DFT results

r2SCAN meta-GGA gives a CuGaP$_{2}$Se$_{6}$ monolayer with the CuInP$_{2}$S$_{6}$ prototype structure (in a form with the mobile ion in the middle plane, moved towards the phosphorus, on the polar form's lattice) (remark: not checked against measurements) an energy relative to the polar form of 143.44 meV per 10-atom cell.